First-principles data

Ra2CuScO4 in P4/mmm / HSE06, on the structure from r2SCAN / optical dielectric constant ε_∞ calculated with HSE06: 4.17
BrCsF₄ in Immm / HSE06+D3 / magnetic moment: 0.00 Bohr magnetons per atom
AlGaMn in Amm2 / DFT-r2SCAN / magnetic moment: 0.00 Bohr magnetons per atom
FNZr in P2₁/c / r2SCAN+rVV10 / highest AO figure of merit for longitudinal acoustic waves: 2.52 10⁻¹⁵ s³/kg / largest Brillouin scattering figure of merit n⁷p²/ρv: 291 10⁻⁹ m² s/kg / pressure coefficient of the mean refractive index: 0.82 10⁻³ per GPa / maximum stress-optic constant C: 13.33 per TPa
N₃Ti₂Zr₂ in C2/m / DFT-r2SCAN / E_f: -1.76 eV per atom
Li8PdO6 in R-3 / Boltzmann equation in r2SCAN / off-diagonal share of the lattice thermal conductivity at room temperature from r2SCAN Boltzmann transport: 17.05 % / lattice thermal conductivity anisotropy ratio κ_max/κ_min at room temperature (BTE, r2SCAN): 1.21 / minimum over directions of the lattice thermal conductivity κ_l at room temperature from r2SCAN Boltzmann transport: 4.74 W/(m·K) / average relative linewidth ⟨Γ/ω⟩ at room temperature from the r2SCAN phonon Boltzmann equation: 4.04 % / r²SCAN-calculated mean κ_ph at room temperature: 5.06 W/(m·K)
S₂Sc₃Se in P6₃/mmc / a learned potential, harmonic, on a structure that the potential relaxed and DFT didn't / MLIP-predicted lowest ω_opt(Γ) (< 0 if imaginary): 76 1/cm / ω_max(Γ) (MLIP, no LO-TO splitting): 342 1/cm / lowest vibrational wavenumber among modes that double the unit cell (machine-learned force field, negative when imaginary): 41 1/cm / most negative phonon frequency (MLIP, 0 if no imaginary modes): 0 1/cm / MLIP maximum phonon frequency: 346 1/cm / MLIP-predicted mean phonon wavenumber: 216 1/cm
Mg₄SSe₂Te in Pmn2₁ / r2SCANh / static dielectric constant: 6.9
FeMgO₁₀Ti₄ in Amm2 / r2SCAN+U / E_f: -3.06 eV per atom
Ni₅Pt₃ in P4/mmm / DFT-r2SCAN / calculated density: 14.60 g/cm³ / decomposition energy (negative if stable): 37 meV per atom / crystal binding energy relative to isolated atoms: 5.09 eV per atom / total density of states (TDOS) at E_F: 1.09 per eV per atom
H₄Na₂O₆Te in C2/c / r2SCAN+rVV10 / volume per atom: 10.1 Å³ per atom
As₄Be₂PbSi (001) surface in I-4 / DFT-r2SCAN / γ_surf: 0.77 J/m²
wurtzite BeO in P63mc / DFT-HSE06 / κ_ph(300 K) along a from HSE06 Boltzmann transport calculations: 390.34 W/(m·K) / lattice thermal conductivity κ_b at room temperature from HSE06 BTE calculations: 390.34 W/(m·K) / BTE-predicted c-direction phonon thermal conductivity κ_ph at room temperature in HSE06: 386.10 W/(m·K) / Λ_50 at room temperature (phonon BTE, HSE06): 104.7 nm / average isotopically pure lattice thermal conductivity at room temperature (BTE, HSE06): 396.16 W/(m·K) / relative contribution of four-phonon processes to the scattering of heat-carrying modes at room temperature, from the Boltzmann transport equation with HSE06: 5.0 %; vs experimental value: thermal conductivity 370 W/(m K) (bromellite, in the basal plane), thermal conductivity 260 W/(m K) (beryllia, 298 K)
Au₃Pd₄ in C2/m / DFT-r2SCAN / calculated energy band gap: 0.00 eV
AsRb in P2₁2₁2₁ / strained cells' stresses (r2SCAN+rVV10) / P-wave modulus (AMSET input): 30 GPa
Sr3Ga2O6 in Cmc21, (100) surface / DFT-r2SCAN / VBM depth below vacuum: 5.14 eV